First-principles data

Calculations on a chromium dopant on a tantalum site (Cr_{Ta}) in Ta2GaC MAX phase (1 in 16) with r2SCAN yield a density of states within about 0.4 eV of the Fermi level of 0.373 states/eV per atom.

With HSE06, we obtain for a neutral copper vacancy defect (Vac_{Cu}) (site 2 of 3) in tetragonal Sr2Cu4AsSb3 (P-4m2) (30-atom cell) a density of states within about 0.4 eV of the Fermi level of 0.283 states/eV per atom.